PdNb2S4Se2 [C2/m], Ga substituting for Pd, 1 in 5; rev-vdW-DF2; density of states within about 0.4 eV of the Fermi level 0.171 states/eV per atom